Within r2SCAN+U, MoVSrO₆ (No. 1) is found to have an average atomic basin volume of strontium from Bader analysis of 17.5 Å^3, an average atomic basin volume of vanadium from Bader analysis of 7.0 Å^3, an average atomic basin volume of molybdenum from Bader analysis of 8.6 Å^3 and an average atomic basin volume of oxygen from Bader analysis of 14.8 Å^3.
Within r2SCAN+U, Ca2GaMoO6 (P21/c) is found to have an average atomic basin volume of calcium from Bader analysis of 11.3 Å^3, an average atomic basin volume of gallium from Bader analysis of 6.8 Å^3, an average atomic basin volume of molybdenum from Bader analysis of 9.2 Å^3 and an average atomic basin volume of oxygen from Bader analysis of 12.5 Å^3.
Y3Mg3Rh2Cu (P-62m) was studied in r2SCAN, where its average atomic basin volume of yttrium from Bader analysis equals 16.9 Å^3, its average atomic basin volume of magnesium from Bader analysis equals 8.0 Å^3, its average atomic basin volume of rhodium from Bader analysis equals 36.9 Å^3 and its average atomic basin volume of copper from Bader analysis equals 37.8 Å^3.
Ti₃SiN₂ (No. 194) was studied in r2SCAN, where its average atomic basin volume of titanium from Bader analysis equals 8.7 Å^3, its average atomic basin volume of silicon from Bader analysis equals 19.6 Å^3 and its average atomic basin volume of nitrogen from Bader analysis equals 11.1 Å^3.
Within r2SCAN, Mg4RhAg3 (P4/mmm) is found to have an average atomic basin volume of magnesium from Bader analysis of 6.0 Å^3, an average atomic basin volume of rhodium from Bader analysis of 27.6 Å^3 and an average atomic basin volume of silver from Bader analysis of 28.5 Å^3.
AgC₂N₃ (No. 62) was studied in r2SCAN+rVV10, where its average atomic basin volume of silver from Bader analysis equals 19.4 Å^3, its average atomic basin volume of carbon from Bader analysis equals 6.7 Å^3 and its average atomic basin volume of nitrogen from Bader analysis equals 16.5 Å^3.
Within r2SCAN, YSc5Au6 (Immm) is found to have an average atomic basin volume of yttrium from Bader analysis of 15.0 Å^3, an average atomic basin volume of scandium from Bader analysis of 11.1 Å^3 and an average atomic basin volume of gold from Bader analysis of 28.2 Å^3.
CaPd6Al12 (R-3m) was studied in r2SCAN, where its average atomic basin volume of calcium from Bader analysis equals 15.8 Å^3, its average atomic basin volume of palladium from Bader analysis equals 29.7 Å^3 and its average atomic basin volume of aluminum from Bader analysis equals 10.7 Å^3.